rupture of the Si–N linkage of the Si(NH2)2-NH moiety in a ring-shaped silicon nitride model cluster, Si(NH2)2NH(SiH2NH)2, by HF in water, 3 further explicit waters, etchant at 1 mol/L, associative path; ωB97M-V/SMD//B3LYP-D4 (remark: this method missed its lab check; probably overstates the barrier, as another protonated group would leave first; ωB97M-V's Si-N barriers are far below those from measured etch rates); gas-phase electronic part of the Gibbs energy barrier at 25 °C 28.5 kJ/mol; continuum solvation part of the Gibbs energy barrier at 25 °C 38.0 kJ/mol; zero-point part of the Gibbs energy barrier at 25 °C -18.4 kJ/mol; thermal enthalpy part of the Gibbs energy barrier at 25 °C 1.3 kJ/mol; entropic (-TΔS) part of the Gibbs energy barrier at 25 °C -3.5 kJ/mol
indium zinc oxide (amorphous, 1 In per 3 Zn), O atom (bonded to 1 In and 3 Zn; 3.89 Å from the defect) at an O vacancy holding one H (charge -1; as H on metal; the missing O was bonded to 1 In and 3 Zn; nearest metals Zn at 1.5 Å, Zn at 1.8 Å, In at 2.0 Å, Zn at 2.5 Å and Zn at 3.1 Å); HSE06 on r²SCAN geometries (remark: such values missed their lab check; a learned potential made the glass; it may ionize in a larger cell; metals trap two of the electrons, and in HSE06 such forms are almost never as stable as charge +1); quadrupole coupling C_Q of ¹⁷O 2.71 MHz
β-Si3N4, O(N) defect, charge -2, spin 1/2, on the N site with 3 Si at a mean 1.74 Å, about C1 symmetry, nucleus: Si with 4 N at 1.73 to 1.74 Å, 3.1 Å from the atom with the most spin; HSE06 (remark: this charge is never the stable one); net spin on the atom (in its Voronoi cell) 0.016 electrons; net s spin on the atom (in its PAW sphere) 0.006 electrons; net p spin on the atom (in its PAW sphere) 0.008 electrons; net d spin on the atom (in its PAW sphere) 0.001 electrons
the intermediate in the aqueous cleavage of the Si-O bond of Si(OH)3-OB(OH)2 (a cluster model of borosilicate glass) by OH⁻, 3 further explicit waters, etchant at 1 mol/L, associative path; at this point: adduct; ωB97M-V/SMD//B3LYP-D4; Si-O Wiberg bond order (bond to the leaving group) 0.61; intrinsic atomic orbital charge on the central Si 1.87 e; intrinsic atomic orbital charge on the leaving O -0.89 e
In-Ga-Zn oxide (amorphous, 4:1:1 metal atomic ratio), O atom (bonded to 2 In and 2 Zn; 2.97 Å from the defect) at an O vacancy (charge +2; the missing O was bonded to 3 In and 1 Ga; nearest metals Ga at 2.1 Å, In at 2.5 Å, In at 2.5 Å, In at 2.6 Å and Zn at 2.8 Å); r2SCAN (remark: such values missed their lab check; a learned potential made the glass; the sign means little, as η is near 1); quadrupole coupling C_Q of ¹⁷O 1.46 MHz; field-gradient asymmetry η 0.94
isolated neutral Fe–Pt diatomic system, lowest electronic state found, relative to the separate atoms; scalar-relativistic PBE0 (remark: not checked against measurements); interaction energy (0.3 Å apart) 11046.7 eV; interaction energy (0.35 Å apart) 7299.9 eV; interaction energy (0.4 Å apart) 4940.9 eV; interaction energy (0.45 Å apart) 3460.2 eV; interaction energy (0.5 Å apart) 2490.7 eV; interaction energy (0.6 Å apart) 1341.4 eV
V_O in a-In-Ga-Zn-O (In:Ga:Zn = 3:1:1), 168-atom sample no. 7, Fermi level at the conduction band minimum, against ½O2; HISS (remark: a learned potential made the glass; not checked against measurements; corrected for the glass's own relaxation); lowest formation energy plus long-range migration barrier (charge +2) 3.50 eV
asymmetric 27.8° grain boundary (2 -8 7)/(-10 4 1) (Σ13) in L12 Ni3Si; r2SCAN (remark: not checked against measurements; may depend on the cell's size); grain boundary energy 1.38 J/m²
Al(N(CH3)2)3* + TiF4* → Al(N(CH3)2)3F* + TiF3* on the Al-terminated γ-TiAl(110) surface; optB88-vdW//rev-vdW-DF2 (remark: this method puts whole depositions too far uphill); reaction energy (each species adsorbed separately) 0.57 eV
N on O's site in amorphous In-Zn oxide (In:Zn = 1:5), at an O site originally bonded to Zn at 1.90 Å, Zn at 1.91 Å, Zn at 1.92 Å, In at 2.30 Å, Fermi level at the conduction band minimum, against ½N2 and ½O2; DD-PBE0 (remark: a learned potential made the glass; not checked against measurements, and a related check on crystals missed; one site in one model; may include the glass's own relaxation); formation energy (charge +1) 6.07 eV; formation energy (charge -1) 3.68 eV
AlHMe2 adsorbed on Si(100)-(2×1), with one H on each dimer atom, coverage 0.85 per nm², reacted: 1 of its H on 1 Si, its Al on 1 Si, inserted into a surface bond, and in the surface 1 Si-Si bond opened; HSE06-D3//r²SCAN+rVV10 (remark: not checked against measurements; counts from the monomer, though the vapour can be largely dimers; other products may be lower); reactive adsorption energy from the gas (negative if exothermic) -0.95 eV
B2 Ti1 (P6/mmm), V_Ti–O complex, O next to 2 B; PBEsol on rescaled r²SCAN geometries (remark: not checked against measurements); binding energy of interstitial O to the vacancy (positive if they attract, without zero-point energy) 2.13 eV; binding energy of interstitial O to the vacancy (positive if they attract, with zero-point energy from r2SCAN) 2.16 eV
amorphous WO3 with 4.1 OH/nm² (model of the native oxide on W), bis(ethylcyclopentadienyl)ruthenium adsorbed on a full inhibitor layer of trimethoxy(propyl)silane (bound by Si(nPr)(OMe)3 + H* → SiC5H13O2* + CH4O; 2.0 per nm²), less one molecule per cell,, 1.46 nm² cell; r²SCAN+rVV10 (remark: not checked against measurements; one patch of a glass that a learned potential made); molecular adsorption energy (negative if bound) -1.04 eV
one added water molecule (whole or as two hydroxyls) in amorphous In-Ga oxide (In:Ga = 1:1), at a site beside a void where it rests at charge 0 as two hydroxyls, with O bonded to Ga at 1.86 Å, In at 2.05 Å, and O bonded to In at 2.12 Å, In at 2.17 Å, Fermi level at the conduction band minimum, against water vapour; DD-PBE0 (remark: a learned potential made the glass; not checked against measurements, and a related check on crystals missed; without dispersion; one site in one model; includes a lasting rearrangement of the glass); formation energy (charge 0) -1.15 eV
quartz (SiO2) (P3221), Ga(i) defect, in the lowest form on its migration path; HSE06 (remark: not checked against measurements); lowest principal value of the elastic dipole (positive if it expands the crystal) (charge +1, Fermi level at the valence band top) 2.0 eV; middle principal value of the elastic dipole (positive if it expands the crystal) (charge +1, Fermi level at the valence band top) 5.2 eV; highest principal value of the elastic dipole (positive if it expands the crystal) (charge +1, Fermi level at the valence band top) 10.3 eV
amorphous InGaZnO4, O atom (bonded to 1 In, 1 Ga and 1 Zn; 2.89 Å from the defect) at an O vacancy (charge +2; the missing O was bonded to 2 In and 2 Zn; nearest metals Zn at 2.2 Å, In at 2.3 Å, In at 2.4 Å, Zn at 2.5 Å and Zn at 3.4 Å); r2SCAN (remark: such values missed their lab check; a learned potential made the glass; the sign means little, as η is near 1); quadrupole coupling C_Q of ¹⁷O -4.11 MHz; field-gradient asymmetry η 0.99